{"formula": "rhombohedral Al1 N15 V14", "sg": "R-3m", "case": "partner: sapphire(0001), face: (0 0 1)", "xc": "a learned potential, on a structure that it relaxed and DFT didn't", "MLIP work of adhesion to sapphire(0001) (MLIP-relaxed, not DFT-relaxed) [J m-2]": 3.95, "Wad/W_coh on α-Al2O3(0001) (MLIP, geometry optimized with the MLIP rather than DFT)": 0.44, "energy of the interface with α-alumina(0001), calculated and optimised with a machine-learning interatomic potential without DFT relaxation [J m-2]": 2.51}